First-principles data

InGeTe2 (R-3m), (11-20) face, 6.4 Å thick film by GGA-PBEsol => work function φ 4.63 eV
ordered In0.5Ga0.5S0.75Se0.25, Ge incorporated on the Ga sublattice (Ge_Ga) (next to 1 In and 3 S) in a sheet, 12.5% Ge-doped by LDA (remark: doubtful) => work function φ 5.01 eV
Nb2CSb (R-3m), (11-20) face, 8.2 Å thick film by BLYP => work function φ 3.52 eV
Cr3N (P6322), (11-20) surface, 11.5 Å film by LDA => work function φ 3.43 eV
ordered W0.625Mo0.375 (P4/mmm), (110) face, 8.9 Å thick film by WC => work function φ 4.48 eV
Pt8Ge (I4/mmm), (110) surface, 11.7 Å film by r²SCAN+SOC => work function φ 5.52 eV
W5V2 (C2/m), (001) face, 13.7 Å thick film by HISS => work function φ 3.91 eV
Sn3MoHfSe10 (Cm), ultrathin sheet, 1-layer slab by rev-vdW-DF2 => work function φ 5.70 eV